Simulation summary

monoclinic PdTiMoSe₆ in Cm, No. 8 was studied in PBE+D3(BJ), where its mean spacing of the layers equals 5.946 Å.
Within DFT (LDA), the monoclinic ordered ZnS₀.₆Se₀.₄ (100) surface in C2, No. 5 (4.3 Å film) is found to have an electron affinity of 4.06 eV.
Within PET-OMAD-S (machine-learned potential), trigonal HfWVC₃ in P3m1, No. 156 is found to have a lowest optical phonon at the zone centre (negative if imaginary) of 101.1 cm⁻¹.
the cubic BaCuInH₆ (110) surface in F4̄3m, No. 216 (8.1 Å film) was studied in DFT (PBE), where its density of states within about 0.2 eV of the Fermi level equals 0.190 states/eV per atom.
Within r2SCAN+D4, a substitutional carbon impurity at the nitrogen site in orthorhombic GaAlNAs in Pmm2, No. 25 (12.5% C) is found to have a density of states within about 0.4 eV of the Fermi level of 0.142 states/eV per atom.
Within DFT (LDA), a neutral vacancy on the carbon sublattice in orthorhombic CSi₇ in Amm2, No. 38 (32-atom cell, C-rich) (remark: doubtful: it includes the strain energy of another functional's geometry) is found to have a formation energy of 0.82 eV.
A neutral vacancy on the nitrogen sublattice (site 1 of 2) in hexagonal boron nitride in P6̄m2, No. 187 (36-atom cell, B-rich) was studied in DFT (LDA) (remark: doubtful: it includes the strain energy of another functional's geometry), where its formation energy equals 5.33 eV.
Within PBE+D3(BJ), a substitutional iodine impurity at the selenium site in trigonal TeSe in P3₂21, No. 154 (under +1.6% of biaxial strain in the (0001) plane, 1 in 12) is found to have a lattice constant a of 4.234 Å, a lattice constant c of 11.17 Å, a mean distance from the doped site to its 2 nearest neighbours of 3.042 Å and a change in volume per atom of 1.536 %.
Within DFT (LDA), the trigonal ordered Ge₀.₂₅Si₀.₇₅ (112̄0) surface in P3m1, No. 156 (3.9 Å film, hydrogen-capped) (remark: doubtful: it includes the strain energy of another functional's geometry) is found to have a surface energy relative to the bulk and H2 molecules of 0.075 J/m².
Within hybrid DFT (HSE06), the (11-20) surface of HgCdSTe in P3m1 (8.7 Å film) is found to have an ionization energy of 6.03 eV.
tetragonal ordered MgSn₀.₅Si₀.₅N₂ in I4̄, No. 82 was studied in HSE06@PBE, where its theoretical band gap equals 3.23 eV.
Within PBE+rVV10L, Na2Mn3O7 in P-1 is found to have a largest spin moment on one atom of 2.730 μB.
the orthorhombic ordered PtGe₀.₅Si₀.₅ (010) surface in Pmc2₁, No. 26 (12.2 Å film) was studied in DFT (PBE), where its mean distance to the nearest neighbour equals 2.419 Å, its distance between the film's outermost nuclei equals 10.70 Å and its shortest distance between two atoms equals 2.338 Å.
Within vdW-DF, a substitutional silver impurity at the nickel site in rhombohedral NiFeSb in R3m, No. 160 (1 in 8) (remark: doubtful: it includes the strain energy of another functional's geometry) is found to have a substitution energy of 1.60 eV.
Within DFT (PBE), orthorhombic CoCuSi₂ in Pmn2₁, No. 31 is found to have a lattice constant a of 3.412 Å, a lattice constant b of 5.185 Å, a lattice constant c of 5.681 Å, a density of 5.905 g/cm³, a mean distance to the nearest neighbour of 2.294 Å and a shortest distance between two atoms of 2.281 Å.
cubic SnPb₃Te₄ in Pm3̄m, No. 221 was studied in DFT (PBE), where its volume equals 34.8 Å³/atom.
the tetragonal Co₂ZrSi₂ (100) surface in I4/mmm, No. 139 (3.7 Å film) was studied in DFT (PBEsol), where its mean distance to the nearest neighbour equals 2.309 Å, its distance between the film's outermost nuclei equals 2.460 Å and its shortest distance between two atoms equals 2.214 Å.
Within PBE+rVV10L, the orthorhombic platinum silicide (010) surface in Pnma, No. 62 (7.2 Å film) (remark: doubtful: it includes the strain energy of another functional's geometry) is found to have a surface energy of 1.76 J/m2.
the trigonal ordered Al₀.₅Ga₀.₅As (112̄0) surface in P3m1, No. 156 (4.0 Å film) was studied in DFT (PBEsol), where its mean distance to the nearest neighbour equals 2.407 Å, its distance between the film's outermost nuclei equals 2.487 Å and its shortest distance between two atoms equals 2.405 Å.
tetragonal RuIrSi₂ in P4/mmm, No. 123 was studied in PET-OMAD-S (machine-learned potential), where its volume equals 12.7 Å³/atom.
Within DFT (PBE), a substitutional carbon impurity at the phosphorus site (next to 3 Ta and 3 W) in trigonal TaWMoP₃ in P3m1, No. 156 (1 in 12) is found to have a substitution energy of 1.73 eV.
Within DFT (LDA), the trigonal ordered Sc₀.₅Al₀.₅N (112̄0) surface in P3m1, No. 156 (10.0 Å film) is found to have an ionization energy of 4.59 eV.
Within LDA (VWN), the L10 NiPt (110) surface (7.7 Å film) (remark: doubtful: it includes the strain energy of another functional's geometry) is found to have a surface energy of 2.61 J/m2.
Mg2Zn2Br3Cl5 in P1 was studied in PBE+D3(BJ), where its mean electron effective mass equals 0.42 m_e.